Computed values

With HSE06 on r2SCAN geometries, we obtain for a Zn atom (bonded to 4 O; 3.04 Å from the defect) at interstitial H (charge -1; as a hydroxyl; nearest metals Zn at 2.5 Å, Zn at 2.6 Å, Ga at 2.7 Å, In at 2.9 Å and Zn at 3.0 Å) in amorphous In-Ga-Zn oxide (In:Ga:Zn = 1:1:2) (remark: such values missed their lab check; a learned potential made the glass; metals trap two of the electrons, and in HSE06 such forms are almost never as stable as charge +1; includes a lasting rearrangement of the glass) a ⁶⁷Zn quadrupole coupling constant (C_Q) of -19.4 MHz.

With optB86b-vdW on r2SCAN geometries, we obtain for Zn_i in hexagonal titanium diboride (P6/mmm) (remark: not checked against measurements; may not be converged with the cell's size; it pushes an atom of B off its site) a solution energy of Zn relative to bulk Zn of 8.76 eV.

With RPBE, we obtain for tungsten-vacancy-assisted migration of tungsten-site manganese in wolfram (path: the lowest for long-range travel) a migration barrier E_m of 1.61 eV.

Calculations on tetragonal tantalum trialuminide (I4/mmm) (D0₂₂ structure, equibiaxial tensile loading of the (100) plane, plane normal stress-free) with DFT-PBEsol (remark: not checked against measurements; in r2SCAN an instability sets in before the peak) yield a theoretical biaxial strength at the first true-stress peak of 15.1 GPa and a biaxial engineering strain at peak stress of 10 %.

Calculations on O at an interstitial site in amorphous Ga-Zn oxide (Ga:Zn = 1:1 at. ratio) (site mean) with HSE06 (relaxed in HSE06) (remark: a learned potential made the glass; not checked against measurements; it may sooner change its charge at most sites; a lower hop is often missed) yield a lowest single-hop barrier (charge 0, the O-O bond passes to another pair of O) of 1.40 eV.

With DFT-r2SCAN, we obtain for O_i-Hf_Zr in monoclinic zirconium(IV) oxide (P2_1/c) (net charge +2 e) (remark: such values missed their lab check) an O 1s XPS binding energy shift from the pristine host (initial-state approximation, one atom 1.2 Å away from the defect center) of 3.52 eV, an O 1s XPS binding energy shift from the pristine host (initial-state approximation, one atom 1.5 Å away from the defect center) of 6.01 eV, an O 1s XPS binding energy shift from the pristine host (initial-state approximation, one atom 1.7 Å away from the defect center) of 0.30 eV, an O 1s XPS binding energy shift from the pristine host (initial-state approximation, one atom 2.2 Å away from the defect center) of 0.33 eV, a ΔE_B(O 1s) relative to the perfect crystal (initial state, mean of 2 atoms 2.5 Å from the defect centre) of 0.39 eV and an O 1s XPS binding energy shift from the pristine host (initial-state approximation, one atom 2.9 Å away from the defect center) of 3.59 eV.

Calculations on an O atom (bonded to 4 Zn; 3.18 Å from the defect) at interstitial H (charge -1; as H on metal; nearest metals Zn at 1.8 Å, Zn at 1.8 Å, Zn at 2.6 Å, Zn at 2.8 Å and Zn at 2.8 Å) in amorphous ternary oxide containing gallium and zinc in a mole ratio of 1 to 5 with HSE06 on r2SCAN geometries (remark: such values missed their lab check; a learned potential made the glass; usually not the lowest form at this charge) yield a ¹⁷O quadrupole coupling C_Q (eQV_zz/h) of 2.25 MHz.

Calculations on an ordered monolayer of the phosphonic acid C6H2F5O3P (R-PO(OH)2 → RPO3H* + ½ H2, R = pentafluorophenyl) on bare Cu(111) with BEEF-vdW on rev-vdW-DF2 geometries (remark: this kind of calculation missed its lab check) yield a packing density with the lowest energy per molecule among 2.6, 3.04 and 3.64 of 3.64 molecules/nm².

With optB88-vdW//rev-vdW-DF2, we obtain for the reaction Si3H8* + Br* → SiH3SiH2SiH2* + HBr* on Si-terminated tetragonal WSi2(112) precovered with 6.4 Br per nm² (in-plane cell area 1.24 nm²) (remark: the same calculation in rev-vdW-DF2 missed its lab check on clean surfaces' barriers; the layer has a lower arrangement that the search missed; the barrier may be too high, as the path starts above the reactants' lowest state; the surface itself rearranges; the layer rearranges into a higher form than its reference, and a lower one may exist) a coverage-induced shift of the transition-state energy from its clean-surface value, both relative to the gas phase of 1.58 eV.

Calculations on an N atom (in C2H6N; bonded to 2 C, and to Al of the surface) of reacted ZrCp(NMe2)3 (split into C9H17N2Zr (on Al and N) and C2H6N (on Al)) on clean (10-10) surface of AlN (θ = 0.59 nm⁻²) with r2SCAN ΔSCF on r2SCAN+rVV10 geometries (remark: not checked against measurements; other products may be lower) yield a nitrogen 1s core-level binding-energy shift relative to gas-phase CpZr(NMe2)3 N bonded to 2 C and Zr, averaged over 3 atoms of -0.45 eV, an initial-state part of the N 1s shift (relative to N bonded to 2 C and Zr in gaseous ZrCp(NMe2)3, a mean over 3 such atoms) of 0.15 eV and a final-state (screening) part of the N 1s shift (relative to N bonded to 2 C and Zr in gaseous ZrCp(NMe2)3, a mean over 3 such atoms) of -0.60 eV.

Calculations on bilayer AlS (GaSe type), antiparallel, AbbA CbbC (stacking listed bottom to top, anions in uppercase) with HSE06 on r2SCAN+rVV10 geometries (remark: not checked against measurements) yield a vacuum-aligned VBM (upper-side vacuum as zero, at 0.30 of the Γ-to-K path) of -6.561 eV, a layer 1 contribution to the VBM (layers counted from the bottom) of 50 %, a layer 2 contribution to the VBM (layers counted from the bottom) of 50 %, an E_CBM at M w.r.t. the vacuum above the top surface of -3.958 eV, a CBM weight on layer 1 from the bottom of 50 % and a CBM weight on layer 2 from the bottom of 50 %.

Calculations on Al(EtCp)(CH3)2 adsorbed on Al-terminated Ni2Al3(10-11) with optB88-vdW//rev-vdW-DF2 (remark: the same calculation in rev-vdW-DF2 missed its lab check; an adsorbate's ring lies on the surface, and has nearly left its metal) yield an adsorption energy E_ads (negative = bound) of -2.05 eV and a reaction energy of formation from solid aluminum, gaseous CH4 and gaseous H2 of 5.94 eV.